First-principles data

At the DFT-HSE06 level, a Te dopant on a Si site (Te_Si) in FeSi-type RuSi [P213] shows a distance from the Te atom to its nearest neighbour, Ru (charge +2) of 2.45 Å, a displacement of the Te atom from the lattice site (charge +2) of 0.05 Å, a distance from the Te atom to its nearest neighbour, Ru (charge +1) of 2.47 Å, a displacement of the Te atom from the lattice site (charge +1) of 0.01 Å, a distance from the Te atom to its nearest neighbour, Ru (charge 0) of 2.48 Å and a displacement of the Te atom from the lattice site (charge 0) of 0.02 Å.